## ordered Mg$_{0.5}$Cd$_{0.5}$B$_{2}$ (Pmma, orthorhombic)
r²SCAN results
R at 589 nm: 58.67 %
index of refraction at 589 nm: 1.480
optical extinction coefficient at a wavelength of 589 nm: 2.859
index of refraction at 193 nm: 2.667
optical extinction coefficient at a wavelength of 193 nm: 0.998

## Mn$_{2}$WGe (P4/mmm, tetragonal)
r²SCAN results
R at 589 nm: 62.64 %
index of refraction at 193 nm: 1.599
optical extinction coefficient at a wavelength of 193 nm: 3.006

## TaP (Cmcm, orthorhombic), biaxially strained by +1% in the (001) plane
PBEsol results
R at 589 nm: 53.64 %
index of refraction at 589 nm: 3.481
optical extinction coefficient at a wavelength of 589 nm: 3.156
index of refraction at 193 nm: 2.295
optical extinction coefficient at a wavelength of 193 nm: 2.612

## In$_{4}$AuNi$_{7}$ (P-6m2, hexagonal)
r²SCAN results
R at 589 nm: 47.11 %
index of refraction at 589 nm: 2.324
optical extinction coefficient at a wavelength of 589 nm: 2.555
index of refraction at 193 nm: 1.365
optical extinction coefficient at a wavelength of 193 nm: 2.167

## PbScIO$_{6}$ (P312, trigonal)
r²SCAN results
R at 589 nm: 13.54 %
index of refraction at 589 nm: 2.165
index of refraction at 193 nm: 2.269
optical extinction coefficient at a wavelength of 193 nm: 0.875

## WNb$_{3}$CN$_{2}$ (Imm2, orthorhombic)
PBEsol results
R at 589 nm: 59.68 %
index of refraction at 589 nm: 3.752
index of refraction at 193 nm: 1.885
optical extinction coefficient at a wavelength of 193 nm: 2.100

## SnCdCu$_{2}$S$_{4}$ (C2, monoclinic)
TASK results
R at 589 nm: 25.10 %
index of refraction at 589 nm: 1.976
optical extinction coefficient at a wavelength of 589 nm: 1.302
index of refraction at 193 nm: 2.102
optical extinction coefficient at a wavelength of 193 nm: 1.705

## Y$_{2}$Sr$_{2}$O$_{5}$ (P4/mmm, tetragonal), in the unit cell of Sr$_{2}$Sc$_{2}$O$_{5}$
HSE06+BSE results
R at 589 nm: 12.17 %
index of refraction at 589 nm: 2.071

## ordered GaAs$_{0.875}$Sb$_{0.125}$ (R3, rhombohedral), in the unit cell of In$_{8}$As$_{7}$Sb
PBEsol results
R at 589 nm: 49.66 %
index of refraction at 589 nm: 3.566
optical extinction coefficient at a wavelength of 589 nm: 2.736
index of refraction at 193 nm: 0.951
optical extinction coefficient at a wavelength of 193 nm: 2.237

## HfTa4W5 (P4/mmm)
PBEsol results
R at 589 nm: 51.74 %
index of refraction at 193 nm: 1.347

## RuZrSi (P-62m, hexagonal), uniaxial [11-20] strain of +3%
r²SCAN results
remark: doubtful: the k-mesh, or the interpolation on it, may be too coarse
R at 589 nm: 53.21 %
index of refraction at 589 nm: 4.169
optical extinction coefficient at a wavelength of 589 nm: 2.987

## HfScLiCuSn4 (Pmm2)
PBEsol results
R at 589 nm: 52.54 %
index of refraction at 589 nm: 3.180
optical extinction coefficient at a wavelength of 589 nm: 3.055
index of refraction at 193 nm: 0.895
optical extinction coefficient at a wavelength of 193 nm: 2.445

## SnCd$_{3}$F$_{2}$ (Cmcm, orthorhombic), pressurized to 1 GPa
PBEsol results
R at 589 nm: 54.51 %
index of refraction at 589 nm: 1.955
optical extinction coefficient at a wavelength of 589 nm: 2.908
index of refraction at 193 nm: 0.763
optical extinction coefficient at a wavelength of 193 nm: 1.328

## PICl$_{6}$ (P-42$_{1}$m, tetragonal)
r²SCAN+D4 results
R at 589 nm: 12.07 %
index of refraction at 589 nm: 2.065
optical extinction coefficient at a wavelength of 589 nm: 0.000
index of refraction at 193 nm: 1.688
optical extinction coefficient at a wavelength of 193 nm: 0.100

## ScNiAl2 (Cmcm)
N12 results
R at 589 nm: 55.80 %
index of refraction at 589 nm: 2.780
optical extinction coefficient at a wavelength of 589 nm: 3.297
index of refraction at 193 nm: 1.114
optical extinction coefficient at a wavelength of 193 nm: 2.410

## AlCuIrZr (F-43m, cubic)
SCAN results
R at 589 nm: 43.20 %
index of refraction at 589 nm: 4.101
optical extinction coefficient at a wavelength of 589 nm: 1.692
index of refraction at 193 nm: 1.969
optical extinction coefficient at a wavelength of 193 nm: 2.669

## GaFeY (P4/nmm, tetragonal)
LDA results
R at 589 nm: 44.08 %
index of refraction at 589 nm: 2.705
optical extinction coefficient at a wavelength of 589 nm: 2.371
index of refraction at 193 nm: 1.976
optical extinction coefficient at a wavelength of 193 nm: 1.428

## Tl$_{4}$Sc$_{2}$InLuSe$_{8}$ (C2/m, monoclinic), pressurized to 2 GPa
PBEsol results
R at 589 nm: 39.69 %
index of refraction at 589 nm: 4.298
optical extinction coefficient at a wavelength of 589 nm: 0.661
index of refraction at 193 nm: 1.050
optical extinction coefficient at a wavelength of 193 nm: 2.090

## Ag$_{3}$LiNaKP$_{2}$ (R3m, rhombohedral)
LDA results
remark: doubtful
R at 589 nm: 39.96 %
optical extinction coefficient at a wavelength of 589 nm: 1.674

## InCu$_{2}$AgAu$_{2}$ (P-6m2, hexagonal)
PBEsol results
remark: doubtful: two programs disagree under PBEsol
R at 589 nm: 49.06 %
optical extinction coefficient at a wavelength of 589 nm: 2.485
index of refraction at 193 nm: 1.233

## HgPbSSe (P2/m, monoclinic)
PBEsol results
R at 589 nm: 60.80 %
index of refraction at 589 nm: 4.114
optical extinction coefficient at a wavelength of 589 nm: 3.978
index of refraction at 193 nm: 1.121
optical extinction coefficient at a wavelength of 193 nm: 1.625

## Sn$_{3}$TiSSe$_{7}$ (Pm, monoclinic), under biaxial strain of -2.4% in the (001) plane, other dimensions fixed
MGGAC results
remark: doubtful: so small a gap may close between the k-points
R at 589 nm: 29.11 %
index of refraction at 589 nm: 3.150
optical extinction coefficient at a wavelength of 589 nm: 0.743
index of refraction at 193 nm: 2.308
optical extinction coefficient at a wavelength of 193 nm: 2.312

## LaNi4In (Cmmm)
r²SCAN results
R at 589 nm: 63.55 %
index of refraction at 589 nm: 2.296
optical extinction coefficient at a wavelength of 589 nm: 3.786
index of refraction at 193 nm: 1.133
optical extinction coefficient at a wavelength of 193 nm: 1.596

## Zr2Co2Li (Immm), -3% uniaxial strain along [010]
PBEsol results
R at 589 nm: 53.67 %
index of refraction at 589 nm: 3.287
optical extinction coefficient at a wavelength of 589 nm: 3.162
index of refraction at 193 nm: 0.751
optical extinction coefficient at a wavelength of 193 nm: 2.102